Li4FeVTe2O12 (space group No. 1) by r2SCAN+U -> electron effective mass along a direction 6° from [1−10] 2.0 mₑ, electron effective mass along a direction 3° from [110] 2.6 mₑ, out-of-plane (⊥ ab) electron effective mass m* 14 mₑ
Sr2SeS (space group No. 129) by r2SCAN+rVV10 -> electron mass m* in the basal (ab) plane 0.40 mₑ, electron effective mass along [001] 0.43 mₑ
In4Br7 (space group No. 166) by r2SCAN+rVV10 -> electron mass m* in the basal (ab) plane 0.41 mₑ, electron effective mass along [001] 2.9 mₑ
Ag2SiS3 (space group C2/c) by DFT (r2SCAN) -> electron effective mass at 16° from the a axis 0.16 mₑ, effective electron mass at 16° to the ab-plane normal 0.27 mₑ, me* along b 0.34 mₑ
C9H13NO4 (space group P21) by r2SCAN+rVV10 -> electron effective mass along a 3.7 mₑ, me* along b 7.3 mₑ, out-of-plane (⊥ ab) electron effective mass m* 27 mₑ
α-copper(II) phosphinate by r2SCAN+rVV10 -> effective mass of conduction electrons along a direction inclined 13° to the reciprocal lattice vector a* 7.0 mₑ, electron effective mass in a direction tilted 13 degrees from the c axis 8.5 mₑ, me* along b 15 mₑ
C2H8N5O3P (space group No. 14) by r2SCAN+rVV10 -> me* along b 3.3 mₑ, electron effective mass in a direction tilted 2 degrees from the c axis 4.9 mₑ, effective mass of conduction electrons along a direction inclined 2° to the reciprocal lattice vector a* 19 mₑ
stannic selenide (SnSe2) (space group No. 122) by r2SCAN+rVV10 -> electron mass m* in the basal (ab) plane 0.23 mₑ, electron effective mass along [001] 0.26 mₑ; vs measured: SnSe2 (P-3m1): electron mass 0.4 m_e (single crystal, effective mass, n-type, uncertainty 0.2)
In2PoSe2 (space group I41md) by r2SCAN+rVV10 -> electron mass m* in the basal (ab) plane 0.17 mₑ, electron effective mass along [001] 0.18 mₑ
C14H12N4O5 (space group No. 2) by r2SCAN+rVV10 -> effective mass of electrons at an angle of 13° to the crystallographic b axis 20 mₑ, effective mass of conduction electrons along a direction inclined 19° to the reciprocal lattice vector a* 37 mₑ
Y4Te2SeS4 (space group No. 12) by r2SCAN+rVV10 -> conduction-band effective mass along the [10−1] axis 0.22 mₑ, me* along b 2.8 mₑ, conduction-band effective mass along the [101] axis 4.2 mₑ
Ba5Re3O15(NO3) (space group No. 185) by DFT (r2SCAN) -> electron mass m* in the basal (ab) plane 13 mₑ, electron effective mass along [001] 23 mₑ
PaHTe2 (space group No. 160) by r2SCAN+rVV10 -> electron mass m* in the basal (ab) plane 2.6 mₑ
Cs2PaCl6 (space group P-3m1) by r2SCAN+rVV10 -> electron mass m* in the basal (ab) plane 7.2 mₑ
C16H21ClNRu (space group No. 2) by r2SCAN+rVV10 -> electron effective mass along a direction 9° from [01−1] 32 mₑ
C13H14BrN3O2 (space group P-1) by r2SCAN+rVV10 -> electron effective mass along a direction 7° from [10−1] 3.2 mₑ, electron effective mass along a direction 27° from [101] 5.8 mₑ
Rb3LiTi7O16 (space group No. 1) by DFT (r2SCAN) -> conduction-band effective mass along the [110] axis 1.0 mₑ, conduction-band effective mass along the [1−10] axis 6.5 mₑ
Ag3Cd2PuO6 (space group No. 12) by DFT (r2SCAN) -> electron effective mass along [001] 31 mₑ
AcFeO3 (space group No. 74) by r2SCAN+U -> electron effective mass along a 7.6 mₑ, electron effective mass along [001] 8.5 mₑ, me* along b 12 mₑ
beta′-diarsenic tritelluride by r2SCAN+rVV10 -> me* along b 0.090 mₑ, electron effective mass along a 0.096 mₑ, out-of-plane (⊥ ab) electron effective mass m* 0.22 mₑ; vs measured: As2Te3 (C2/m): electron mass 0.36 m_e (300 K)
Tl2NbCl6 (space group No. 139) by r2SCAN+rVV10 -> electron mass m* in the basal (ab) plane 2.3 mₑ, electron effective mass along [001] 1.8 mₑ
RbLi2(NH2)3 (space group No. 63) by r2SCAN+rVV10 -> electron effective mass along [001] 0.42 mₑ, electron effective mass along a 0.50 mₑ, me* along b 0.57 mₑ
C10H8Cl2HgN2S2 (space group C2/c) by r2SCAN+rVV10 -> me* along b 5.1 mₑ, conduction-band effective mass along the [101] axis 7.3 mₑ, electron effective mass along a direction 9° from [10−1] 7.6 mₑ
La2PoO2 (space group I4/mmm) by DFT (r2SCAN) -> electron mass m* in the basal (ab) plane 1.8 mₑ, electron effective mass along [001] 1.5 mₑ